Calculated properties

[optB88-vdW//rev-vdW-DF2] AlH(iPr-amd) adsorbed on Al-terminated NiAl(100), iPr-amd: N,N'-diisopropylacetamidinate (remark: the same calculation in rev-vdW-DF2 missed its lab check): formation energy (against Al(s), CH4(g), NH3(g) and H2(g)) = 3.13 eV
[r2SCAN on r2SCAN+rVV10 geometries] adsorbate-free W (110) facet, C atom (bonded to 3 H and C; one of 4 alike) of intact adsorbed Hf(NEtMe)4, coverage = 0.67/nm2: Bader charge of C (ground state) = 0.00 e, range of the initial-state C 1s shifts over the like atoms (highest less lowest) = 0.30 eV